First-principles data

compound  space group  case  theory  theoretical E_gap [eV]  experimental value
tetragonal lead(II) titanate  -  -0.8% biaxial strain in the (110) plane  mBJ  2.23  -
Mn2OTe  R-3m  -  DFT (PBE)  0.00  -
GeSn3O4  -  2D sheet  DFT (PBEsol)  2.40  -
In5P2Sb3  Imm2, orthorhombic  +2% uniaxial strain along [010]  r2SCAN+D3(BJ)  0.00  -
nickel monoaluminide  R-3m, rhombohedral  started as CuPt type  DFT (PBEsol)  0.00  NiAl (CsCl structure, Pm-3m): band gap = 0 eV (metallic, no gap)
Al5PAs2Sb2  R3m  -  DFT (LDA)  0.34  -
SnReS3Te  P3m1, trigonal  -  vdW-DF2  0.00  -
Zn2SeTe  Pmn21  -  hybrid DFT (HSE06)  1.71  ZnSe0.5Te0.5 (alloy, F-43m): band gap = 2.12 eV